DFT results

r²SCAN+rVV10 gives LaYSc6 (space group P-6m2) a density of states within about 0.4 eV of the Fermi energy of 1.591 states/eV per atom. PBEsol+D3(BJ) predicts that Si substituting for Ge in BaMgAgGe2 (space group I-4m2) (1 in 10) has a density of states within about 0.4 eV of the Fermi energy of 0.283 states/eV per atom. DFT-PBEsol gives Ta2GaC MAX phase (space group P63/mmc) a density of states within about 0.4 eV of the Fermi energy of 0.346 states/eV per atom. vdW-DF3-opt2 predicts that Pb substituting for Mo in W3Mo (space group C2/m) (1 in 8) has a density of states within about 0.4 eV of the Fermi energy of 0.509 states/eV per atom.